Computed values

PET-OMAD-S (machine-learned potential) gives Mo2InC (space group R3m) (remark: without LO-TO splitting) a highest-frequency Γ mode without LO–TO splitting of 616 cm^-1.

MACE-MPA-0+D3(BJ) (machine-learned potential) predicts that NpO2F2 (space group R-3m) (+3% uniaxial strain along [11-20]) (remark: without LO-TO splitting) has a highest-frequency Γ mode without LO–TO splitting of 936 cm^-1.

DFT-PBEsol predicts that Ru4Co2MnNi (space group Amm2) (remark: without LO-TO splitting) has a highest-frequency Γ mode without LO–TO splitting of 284 cm^-1.

PET-OMat-S (machine-learned potential) predicts that Ni4InSn2Sb (space group Pmm2) (remark: without LO-TO splitting) has a highest-frequency Γ mode without LO–TO splitting of 218 cm^-1.

DFT-PBEsol predicts that Mo3Fe (space group Pm-3n) (remark: without LO-TO splitting) has a highest-frequency Γ mode without LO–TO splitting of 314 cm^-1.

DFT-PBEsol predicts that Nb4W2RuCu (space group R-3m) (remark: without LO-TO splitting) has a highest-frequency Γ mode without LO–TO splitting of 218 cm^-1.

PET-OMat-S+D3(BJ) (machine-learned potential) gives ordered Cs0.5K0.5PbAs (space group P3m1) (remark: without LO-TO splitting) a highest-frequency Γ mode without LO–TO splitting of 187 cm^-1.

MACE-MPA-0 (machine-learned potential) gives Zr8Cr (space group I4/mmm) (remark: without LO-TO splitting) a highest-frequency Γ mode without LO–TO splitting of 136 cm^-1.

DFT-PBEsol predicts that Ti3SiO (space group Cmcm) (remark: without LO-TO splitting) has a highest-frequency Γ mode without LO–TO splitting of 526 cm^-1.

PET-OMat-S (machine-learned potential) predicts that AuInSTe (space group R3m) (remark: without LO-TO splitting) has a highest-frequency Γ mode without LO–TO splitting of 187 cm^-1.

DFT-PBEsol predicts that Ag2CuAl2 (space group I4mm) (remark: without LO-TO splitting) has a highest-frequency Γ mode without LO–TO splitting of 329 cm^-1.

GFN1-xTB (tight binding) predicts that ordered AlSb0.25As0.75 (space group Amm2) (remark: without LO-TO splitting) has a highest-frequency Γ mode without LO–TO splitting of 369 cm^-1.

SevenNet-l3i5 (machine-learned potential) gives Sc3Au2Ga (space group P4/mmm) (remark: without LO-TO splitting) a highest-frequency Γ mode without LO–TO splitting of 212 cm^-1.

PET-OMAD-S (machine-learned potential) predicts that NiAl3 (space group Pmmm) (+1.6% biaxial strain in the (001) plane, other dimensions held) (remark: without LO-TO splitting) has a highest-frequency Γ mode without LO–TO splitting of 416 cm^-1.

PET-OMat-S (machine-learned potential) gives NaHg2GaSe3S (space group Cm) (remark: without LO-TO splitting) a highest-frequency Γ mode without LO–TO splitting of 312 cm^-1.

PET-OMat-S (machine-learned potential) predicts that ordered Ta0.6Nb0.4C (space group Immm) (remark: without LO-TO splitting) has a highest-frequency Γ mode without LO–TO splitting of 610 cm^-1.